Simulation summary

compound	case	method	remark	A_iso(¹⁷⁷Hf) [MHz]	axial part (A∥ − A_iso)/2 of the ¹⁷⁷Hf hyperfine tensor [MHz]
monoclinic HfO2	S replacing O paired with Ti replacing Hf (S(O)–Ti(Hf)), charge -1, spin 1/2, on the O site with 3 Hf at a mean 2.08 Å, about C1 symmetry, nucleus: Hf with 7 O at 2.04 to 2.25 Å, 3.24 Å from the atom with the most spin	DD-PBE0 on HSE06 geometries	hardly checked against measurements for such a metal; the isotropic part lacks core polarization	8.42	-0.26